DFT results

Compound  Symmetry  Case  Theory  Remark  Result
ScAl  Pm-3m  free-standing 0.64 nm diameter [110] nanowire, 8 atoms per repeat, as Al4Sc4  r²SCAN  this method missed its lab check on elements' work functions; magnetic here, unlike the bulk, perhaps spuriously  Φ 3.22 eV
IrSi  Pnma  free-standing 1.66 nm thick (101) film, 24 atomic layers, both faces Ir-terminated and cut 0.21 Å above the next Si layer  PBEsol on rescaled r2SCAN geometries  this method missed its lab check on elements' work functions  Φ 4.74 eV
titanium monosilicide (TiSi)  No. 62  freestanding [010]-oriented nanowire, 1.36 nm in diameter,, 36 atoms per repeat, as Ti18Si18  r²SCAN  this method missed its lab check on elements' work functions; magnetic here, unlike the bulk, perhaps spuriously  Φ 3.94 eV
tantalum nitride (TaN)  No. 187  self-supporting film (orientation (0001), thickness 1.3 nm), 9 atomic layers, both faces Ta-terminated, with 6.7 F atoms/nm² adsorbed in an ordered layer on the top face  r²SCAN  this method missed its lab check on elements' work functions  WF (avg. of top and bottom faces) 4.82 eV
iridium (Ir)  No. 225  self-supporting film (orientation (100), thickness 5.01 nm), 26 atomic layers  RPBE on rescaled r2SCAN geometries  this method missed its lab check on elements' work functions  Φ 5.41 eV
Ru<sub>2</sub>Al<sub>3</sub>  No. 139  freestanding [110]-oriented nanowire, 1.21 nm in diameter,, 37 atoms per repeat, as Al22Ru15  RPBE on rescaled r2SCAN geometries  this method missed its lab check on elements' work functions  Φ 4.12 eV
NO on Rh(100)  -  1.16 nm² cell  rev-vdW-DF2  -  work function at a coverage of 6.9 per nm² 5.92 eV; Δq<sub>Bader</sub> per adsorbate (mean, negative for electron gain) at 6.9 nm⁻² -0.33 e; work function at a coverage of 8.6 per nm² 6.05 eV; Δq<sub>Bader</sub> per adsorbate (mean, negative for electron gain) at 8.6 nm⁻² -0.33 e; work function at a coverage of 10.3 per nm² 6.08 eV; Δq<sub>Bader</sub> per adsorbate (mean, negative for electron gain) at 10.3 nm⁻² -0.32 e
Al3Ti  I4/mmm  free-standing 2.97 nm thick (112) film, D022 structure, 13 atomic layers  RPBE on rescaled r2SCAN geometries  this method missed its lab check on elements' work functions  Φ 4.02 eV
clean Ru(10-10) surface after uptake of 17.4 Br atoms/nm²  -  0.92 nm² cell  rev-vdW-DF2//r2SCAN+rVV10  a lower structure may exist; a rebuilt layer, which a real surface needn't reach; its electronic state is in doubt; r2SCAN+rVV10 missed its lab check on level shifts; r2SCAN+rVV10's magnetism here may be an artefact  WF 6.30 eV; shift in work function (ΔΦ) caused by the surface modification 1.29 eV
NO overlayer on RuAl(110) with both Al and Ru exposed  -  1.01 nm² cell  rev-vdW-DF2  -  work function at a coverage of 1.0 per nm² 5.00 eV; Δq<sub>Bader</sub> per adsorbate (mean, negative for electron gain) at 1.0 nm⁻² -0.34 e; work function at a coverage of 3.9 per nm² 5.24 eV; Δq<sub>Bader</sub> per adsorbate (mean, negative for electron gain) at 3.9 nm⁻² -0.35 e; work function at a coverage of 5.9 per nm² 5.29 eV; Δq<sub>Bader</sub> per adsorbate (mean, negative for electron gain) at 5.9 nm⁻² -0.34 e